{"formula": "rhombohedral Mn2Zr", "sg": "R-3m", "xc": "r2SCAN", "ε1 at 633 nm": 0.82, "imaginary part of the dielectric function at 633 nm": 24}